crystal, space group, system, lab value, method, remark, result
WMoS₂Se₂, P3m1, "+2.4% biaxial strain in (0001), no Poisson relaxation", -, PBE+D3(BJ), -, average nearest-neighbor distance 2.466 Å; smallest first-neighbour distance of sulfur 2.425 Å; longest S–neighbour distance in the first coordination sphere 2.431 Å
CaSrTi2O6, P4/mmm, at 3 GPa, -, DFT-r2SCAN, doubtful, m_h* (harmonic average over directions) 1.141 m_e
copper germanium selenide, Cm, -, Cu2GeSe3 (diamond type): band gap 0.8 eV, DFT-HSE06, -, computed E_g 0.00 eV
W₂Se₃Te, P3m1, -, -, r2SCAN+rVV10, doubtful: it includes the strain energy of another functional's geometry, formation enthalpy -0.44 eV per atom
aluminium niobate, Pbcn, +2.4% (001) biaxial strain, -, DFT-PBEsol, without LO-TO splitting, top zone-centre optical mode 811 1/cm
Ti₇NbC₄, R3m, -1.2% (101̄0) biaxial strain, -, DFT-PBE, -, cell volume per atom 13.3 Å³/atom
PbSrTi₂O₆, P6̄m2, -, -, DFT-PBEsol, -, m_h* (harmonic average over directions) 2.360 m_e
LaPbAlTiO₆, I4̄m2, -, -, DFT-HSE06, -, computed E_g 3.85 eV
MoVP₂I₂, P6̄m2, pressure: 1 GPa, -, DFT (LDA), doubtful, cell volume per atom 20.7 Å³/atom
Co₂IrNiAs₂, P6̄2m, -, -, DFT-PBE, -, density 10.90 g/cm^3; average nearest-neighbor distance 2.382 Å; a 6.424 Å; lattice constant c 6.631 Å; average distance from the Ir site to its 4 nearest neighbors 2.431 Å
Cd₄SSeTe₂, Pm, -, -, DFT-PBEsol, -, smallest first-neighbour distance of cadmium 2.525 Å; longest Cd–neighbour distance in the first coordination sphere 2.817 Å
Ti2HfCN2, I4/mmm, -, -, AM05, doubtful: it includes the strain energy of another functional's geometry, formation enthalpy -1.67 eV per atom
ZrSiC2, Cm, at 6 GPa, -, DFT-r2SCAN, -, m_h* (harmonic average over directions) 1.657 m_e
anatase titania, I4₁/amd, -, smallest direct gap 3.5 eV (anatase), DFT-PBEsol, -, computed minimum direct energy gap 2.414 eV
InGaAsSb, P3m1, -2.4% (0001) biaxial strain, -, MACE-MPA-0 (machine-learned potential), -, E_strain 10.21 meV per atom; average in-plane stress (tensile positive) -2.279 GPa
2H-tungsten telluride, -, -, -, r2SCAN+rVV10, -, lowest Γ-point phonon frequency excluding acoustic modes (imaginary reported as negative) 21.69 1/cm